crystal  symmetry  case  functional  remark  result
monoclinic GaO5ScTi  P21/c, monoclinic  NM calculation  r2SCAN+U  -  formation energy per atom -3.1 eV per atom
tetragonal GaNbV2  P42/mmc, tetragonal  (112)-oriented surface  r²SCAN  -  surface energy γ 2.1 J m⁻²
monoclinic BaCa2O3  C2/m, monoclinic  -  r²SCAN  -  mass per unit volume 4.57 g/cm^3; cohesive energy (E_coh) 5.47 eV per atom
hexagonal AlFe6Sn  P-6m2, hexagonal  -  r²SCAN  -  magnetization M 1.9 μB/atom
MoOBr2  C2/c  -  r2SCAN+U+rVV10  -  shear modulus 29 GPa; modulus of elasticity in tension 73 GPa
monoclinic FeHf2InO6  Pc, monoclinic  -  r2SCAN+U  -  maximum on-site magnetic moment 3.42 Bohr magnetons; magnetisation μ_0M 0.00 T; magnetic energy difference ΔE = E_other − E_FM (lowest-energy other order) -27 meV per magnetic atom
Lu6CdSnO12  R3  -  the Wannier-Mott model (on r2SCAN's masses and permittivity)  by the Wannier-Mott model  theoretical exciton binding energy included in the optical gap 0.29 eV
trigonal F5IrTi  P-3m1, trigonal  -  r2SCAN+U  -  average volume per atom 17 Å³/atom
rhombohedral Fe3Ge4Rh  R3, rhombohedral  double counting: fixed, bands: r2scan, kelvin: 600  r2SCAN+DMFT at 600 K with a fixed double counting, paramagnetic  -  band gap of the paramagnetic state from DMFT 0.0 eV; maximum single-axis long-lived local moment of the paramagnetic phase from DMFT 0.84 Bohr magnetons; maximum instantaneous local moment along a single axis (DMFT) 1.89 Bohr magnetons
tetragonal CLuMn  P42/mmc, tetragonal  -  GGA-PBEsol  -  maximum on-site magnetic moment 1.82 Bohr magnetons; magnetisation μ_0M 0.00 T; absolute spin polarisation at the Fermi level 0.00 %; magnetic energy difference ΔE = E_other − E_FM (lowest-energy other order) -84 meV per magnetic atom
Na2FeN2  Ibam  (211) surface  GGA-PBEsol  -  surface energy γ 0.5 J m⁻²
tetragonal CuF2 (copper(II) fluoride)  I41/amd, tetragonal  -  r²SCAN  -  magnetization M 0.0 μB/atom
Ca3La2N4  Cc  -  r²SCAN  -  magnetization M 0.0 μB/atom
triclinic O6S2Te4  P-1, triclinic  -  r2SCAN+rVV10  -  mass per unit volume 4.70 g/cm^3; energy above the lowest-energy combination of other phases 88 meV atom⁻¹; cohesive energy (E_coh) 3.59 eV per atom; DOS at E_F 0.15 per eV per atom
orthorhombic CsFeO2  Ima2, orthorhombic  (011)-oriented surface  r2SCAN+U  may be polar  surface energy γ 0.8 J m⁻²
triclinic O5TaY2  P-1, triclinic  -  PET-MAD, harmonic, on a structure that the potential relaxed and DFT didn't  -  lowest zone-center optical phonon frequency (MLIP, imaginary shown as negative) 82 cm^-1; highest Γ-point phonon frequency without LO-TO splitting (machine-learning potential) 823 cm^-1; lowest vibrational wavenumber among modes that double the unit cell (machine-learned force field, negative when imaginary) 51 cm^-1; MLIP minimum phonon frequency ω_min (negative if imaginary, otherwise 0) 0 cm^-1; highest phonon frequency from a machine-learned interatomic potential 825 cm^-1; MLIP-predicted mean phonon wavenumber 340 cm^-1